Computed values

| Formula | Symmetry | Case | Functional | Remark | Result |
|---|---|---|---|---|---|
| Li3Al2GaO6 | C2/m | - | HSE06@PBE | - | computed bandgap energy 7.0 eV |
| GeSiO4 | I-4 | neutral V_Si defect, pure-element reservoirs, 30-atom supercell | PET-OMat-S (machine-learned potential) | - | energy of formation 12.1 eV |
| InGa2As3 | Cmc21 | (010) surface, 3.5 Å film | r2SCAN | - | mean NN distance 2.437 Å; slab thickness between the outermost nuclei 1.838 Å; minimum atomic pair distance r_min 2.404 Å |
| Mg4ZnO5 | R-3m | - | PBE | - | cell length a 3.019 Å; c-axis length 36.88 Å; calculated density 4.151 g/cc; mean NN distance 2.126 Å; average distance between Zn and its 6 nearest neighbours 2.165 Å |
| Rb2AgSb | Cmcm | - | LDA | - | computed largest energy gap near the Fermi level 1.146 eV; computed HOMO-LUMO gap 1.146 eV |
| CdSe2O5 | C2/c | (001) surface, 7.8-Å-thick slab | PBEsol+D3 | - | computed direct band gap 3.060 eV |
| NiZrSi2 | Pmn21 | (010) surface, 17.2-Å-thick slab | PW91 | - | mean density of states in a window of roughly ±0.2 eV centred on EF 0.449 states/eV per atom |
| TiGe2O6 | C2/c | - | PBEsol | - | minimum atomic pair distance r_min 1.760 Å |
| BiScSb2Te6 | - | neutral V_Te defect (site 3 of 6) in a sheet, 20 atoms per supercell | HSE06 | - | computed largest energy gap near the Fermi level 0.629 eV; computed HOMO-LUMO gap 0.629 eV |
| ZnMgSe2 | - | (11-20) film, ca. 8 Å thick, outermost selenium exchanged for oxygen | PBE | - | electron affinity 3.4 eV |
| Bi2O2BrCl | Imma | - | r2SCAN+D3(BJ) | - | volume per atom 20 A^3/atom |
| SnGeSb4Te8 | C2/m | - | HSEsol | doubtful: the step to a band edge, which was taken from another method's bands, may not hold here | computed bandgap energy 0.3 eV |